Q: What does DFT (PBEsol) give for a single tungsten adatom on Cu(100) whose surface layer is a quarter In (remark: the same calculation in r2SCAN+rVV10 missed its lab check on metal adatoms; the adatom is metastable, as it's lower once it enters or rearranges the surface; functionals disagree on its spin; the added element's arrangement is assumed)?
A: The E_ads (vs. isolated atom, negative = bound) is -4.082 eV.

Q: What does DFT (PBEsol) give for a single Ru adatom on Mo(110) with both in-plane lattice constants reduced by 1.5% (remark: the same calculation in r2SCAN+rVV10 missed its lab check on metal adatoms)?
A: The E_ads (vs. isolated atom, negative = bound) is -7.192 eV.